When a (2 0 -1) slab of K2Co(HPO3)2·2H2O (C2/m) (top layer K, then O, from the bulk band edges) is calculated with r2SCAN+U, the ionization potential is 3.85 eV.
We ran HSE06 on a cobalt-for-vanadium substitution in V4Bi6CaO20 (P-1) (on the 2i (0.34, 0.38, 0.25) site) and found that its transition level above valence band (-2/-3) is 3.03 eV, its transition level below conduction band (-2/-3) is 0.95 eV, its transition level above valence band (-3/-4) is 3.67 eV and its transition level below conduction band (-3/-4) is 0.31 eV.
We ran r²SCAN on the (01-12) surface of NiFe5O8 (R-3m) (ending in half a plane of Fe over Fe2O4) and found that its work function is 4.33 eV.
We ran r2SCAN+rVV10 on LaPS4 (I41/acd) and found that its volume is 24.6 Å³/atom.